First-principles data

- low-density amorphous InGaZnO4 (4.75 g/cm³), O atom (neighbours Zn at 1.85 Å (which has 3 O), Zn at 1.93 Å (4 O), In at 2.04 Å (4 O); 2.91 Å from the defect) at an O vacancy (charge 0; the missing O was bonded to 1 In and 1 Ga; nearest metals In at 1.6 Å, Ga at 1.6 Å, In at 3.2 Å, Zn at 3.6 Å and Ga at 3.8 Å): DFT-r2SCAN (remark: such values missed their lab check; a learned potential made the glass) ¹⁷O quadrupolar coupling constant C_Q 5.26 MHz, EFG asymmetry parameter η 0.32
- amorphous SiO2 surface at a coverage of 4.1 Si-CH3 groups per nm², O atom (in C5H2F6O2; bonded to C, and to Si of the surface; accepting an H bond from O) of reacted hexafluoroacetylacetone (enol) (turned into C6H5F6O2 (with CH3 from the slab, on Si)), coverage 0.69 per nm²: PBEsol ΔSCF on r2SCAN+rVV10 geometries (remark: its lab check passed, but had no case like this; one small patch, and a learned potential made the glass; other products may be lower) O 1s binding energy (referenced to the vacuum level of the adsorbate-free surface, calibrated to one measured line) 537.78 eV, O 1s core-level shift with respect to the substrate line 0.47 eV
- reaction CH3C(CH2)C(CH2)(CH3)O* → dmbd* + O* on Ru(0001), dmbd: 2,3-dimethylbutadiene: r2SCAN+rVV10//rev-vdW-DF2 (remark: not checked against measurements) reaction energy with each species adsorbed separately -1.46 eV
- reaction Rh(MeCp)(chd)* + O* → Rh(cyclo[C(CH2)CHCHCHCH])(chd)* + OH* on Rh(111), chd: 1,3-cyclohexadiene: rev-vdW-DF2 (remark: this method missed its lab check) E_act vs. separately adsorbed reactants 1.08 eV
- hydroxylated m-HfO2(-111) slab with 2.3 singly coordinated and 2.3 bridge-bonded OH groups per nm² of surface, C atom (in C7H11HfN; bonded to H, 2 C and Hf; one of 5 alike) of the adsorbed product of the step O-H* + O-Hf(C5H5)(NMe2)2* → (O)2Hf(C5H5)(NMe2)* + HNMe2 (earlier: HfCp(NMe2)3 binds at O-H and loses NMe2 as HNMe2), coverage 0.76 per nm²: HSE06 ΔSCF on r2SCAN+rVV10 geometries (remark: not checked against measurements; the product may have lower forms) C 1s ΔBE relative to C bound to H, 2 C and Hf in gaseous CpHf[N(CH3)2]3 -0.41 eV
- bond scission NH3(a) → NH2(a) + H(a) on Mo(110) with an ethylbenzene adlayer of 1.1 molecules/nm², 1.75 nm² cell, PhEt: ethylbenzene: harmonic transition-state theory on optB88-vdW//rev-vdW-DF2 (remark: the same calculation in rev-vdW-DF2 missed its lab check on clean surfaces' barriers) log10(k_f/s⁻¹) at 200 °C 5.2, log10(k_f/s⁻¹) at 300 °C 6.4, log10(k_f/s⁻¹) at 400 °C 7.3, log10 of the reverse reaction rate per site in s⁻¹ at unit coverages and 300 °C -1.2
- Si(100)-(2×1), with one OH and one H on each dimer, and every OH on the same side of the row, O atom (in OH; bonded to H, and to Si of the surface; accepting an H bond from O) of reacted H2O2 (split into 2 × OH (on Si)), coverage 0.85 per nm²: PBEsol ΔSCF on r2SCAN+rVV10 geometries (remark: other products may be lower) O 1s binding energy (referenced to the vacuum level of the adsorbate-free surface, calibrated to one measured line) 537.24 eV
- alpha-Al2O3, defect pair of C replacing O and N replacing O, charge 0, spin 1/2, about C1 symmetry, nucleus: O with 4 Al at 1.83 to 1.97 Å, 2.55 Å from the atom with the most spin: PBEsol on HSE06 geometries isotropic ¹⁷O hyperfine constant A_iso -8.79 MHz, b(¹⁷O) in A∥ = a + 2b -6.97 MHz, ¹⁷O C_Q 2.72 MHz, Voronoi spin population of the atom 0.043 electrons
- gaseous BCl3(NH2Me): PBE0-D3(BJ) interatomic distance between the central boron atom and the chlorine atom of the ligand 1.828 angstrom, interatomic distance between the central boron atom and the nitrogen atom of the ligand 1.612 angstrom, intrinsic atomic orbital charge on the central B 0.14 e, Q_Bader of the central B 2.05 e
- amorphous MoO3 with 4.1 OH/nm² (model of the native oxide on Mo), reaction hexyne → C6H10* (in which its C bonds to the surface's O; hexyne = 3-hexyne), 1.46 nm² cell: r2SCAN+rVV10 (remark: this method missed its lab check on barriers; one patch of a glass that a learned potential made; the path was followed in a higher electronic state) reaction barrier from the adsorbed state 1.14 eV, TS energy relative to separated reactants 0.55 eV